Calculations on a silicon-on-aluminum antisite in ABW-type AlRbSiO4 (in the growth that favours it most) with r²SCAN with HSE06 band edges (remark: further charges may be stable) yield a defect formation energy at mid-gap of -1.32 eV.
With r²SCAN+rVV10 with HSE06 band edges, we obtain for germanium substituting for antimony in orthorhombic Ba5Sb4 in #64 (site 8f at 0 0.11 0.61, in the growth that favours it most) (remark: further charges may be stable) a defect formation energy at mid-gap of 0.31 eV.